DFT results

Compound  Case  Theory  Remark  Result
cubic GaSb  gallium-site magnesium (MgGa)  HSE06 + a hydrogenic model with r2SCAN's band mass  an unsure finite-size correction; spin-orbit coupling matters here, and is left out; not checked against measurements  (0/-1) CTL above the VBM 0.02 eV; (0/-1) CTL below the CBM 0.86 eV
aqueous-phase scission of the germanium–oxygen bond in GeCl(OH)2-OGeH3 (a molecular model for GeO2) by H3PO4  explicit solvation by 3 further H2O, 1 mol dm⁻³ etchant, by an associative mechanism  LC-ωPBE-D3(BJ)/SMD//B3LYP-D4  this method missed its lab check; rough, as its top isn't a saddle  Gibbs energy of activation at 25 °C taken as the largest increase from the reactants or any preceding minimum 41.2 kJ mol⁻¹; log10 k (Eyring, per bond, k in s⁻¹, 25 °C, 1 M etchant) 5.6
InGaZnO4 quenched into the amorphous state at 270 K ps⁻¹  Zn atom (with a share of the trapped electrons; neighbours O at 1.91, 1.94 and 1.94 Å; nearest metal Zn at 2.42 Å; 3.64 Å from the defect) at interstitial H (charge -1; as a hydroxyl; nearest metals In at 2.7 Å, In at 2.8 Å, Ga at 3.2 Å, In at 3.5 Å and Zn at 3.5 Å)  r²SCAN  such values missed their lab check; a learned potential made the glass; it may ionize in a larger cell; metals trap two of the electrons, and in HSE06 such forms are almost never as stable as charge +1; the sign means little, as η is near 1  zinc-67 quadrupolar coupling C_Q 10.4 MHz; EFG asymmetry parameter η 0.83
the reaction CH2CH* → C2H2* + H* on Si-terminated TaSi2(10-12)  -  harmonic transition-state theory on rev-vdW-DF2  this method missed its lab check on barriers  lg(k_fwd/s⁻¹) at 200 °C 7.3; lg(k_fwd/s⁻¹) at 300 °C 8.2; lg(k_fwd/s⁻¹) at 400 °C 8.9; log10 of the reverse rate constant in s⁻¹ at 300 °C, per site at unit coverages 7.3
Rh6/Ir(111)  lowest in energy among the heaped or upright isomers  r2SCAN+rVV10  the program warned about an electronic state  minimum Rh–Rh distance within the cluster 2.52 Å; nearest-neighbor distance to a surface Ir atom 2.50 Å; Q_Bader of the cluster 0.33 e; μ_spin(cluster), Hirshfeld 5.8 μB; E_adh, frozen free-cluster reference (positive = bound) 14.57 eV
In-doped 4H-SiC (P6₃mc, 3.0×10²¹ cm⁻³, 6.25% of C sites substituted)  neutral dopant in a periodic supercell, hexagonal site with 4 Si neighbors, undoped r2SCAN lattice parameters, 3m site symmetry, without SOC  r²SCAN  not checked against measurements; another form is close in energy, and other methods may prefer it  shift of the lowest VBM sublevel (doped − undoped) -0.303 eV; spectral weight carried by the lowest component of the split valence band maximum 71 %; change in energy with doping of the next-to-lowest level arising from valence band edge splitting 3.621 eV; spectral weight in the next-to-lowest level arising from valence band edge splitting 11 %
RhH(PF3)4 adsorbed on the Al/Rh-terminated RhAl(110) surface  -  rev-vdW-DF2  -  zero-point energy change on adsorption (ΔZPE) 0 eV; net Bader charge of the adsorbate -0.17 e; work function change upon adsorption at one adsorbate per 1.77 nm² -0.13 eV; wavenumber of the stiffest harmonic adsorbate mode 1744 1/cm
stack of α-In2Se3 (fourfold side down), α-In2Se3 (fourfold side down) and α-In2Se3 (fourfold side up) (bottom to top) in AbBcA CaAbC BaCcB stacking  atomic planes listed from the bottom, A/B/C for anions and a/b/c for cations  HSE06 on r2SCAN+rVV10 geometries  not checked against measurements; rough, as the gap is nearly or fully closed  share of the CBM partial charge density in layer 2 from the bottom 6 %; share of the CBM partial charge density in layer 3 from the bottom 1 %